Calculated properties

compound & space group & theory & volume per atom [A^3/atom] \\
\hline
SmAsO4 & I4_1/a & r2SCAN meta-GGA & 12.3 \\
Y2PtP & P6_3/mmc & r2SCAN meta-GGA & 23.5 \\
Li2CoCrO4 & P2/m & r2SCAN+U & 8.4 \\
huntite-type YSc3(BO3)4 & - & r2SCAN+rVV10 & 10.7 \\
Cs2TiH6 & R32 & r2SCAN meta-GGA & 22.9 \\
S3BrCl & Pc & r2SCAN+rVV10 & 27.1 \\
Te3I2 & C2/m & optB86b-vdW & 38.5 \\
LiLuSi & P-62m & r2SCAN meta-GGA & 18.7 \\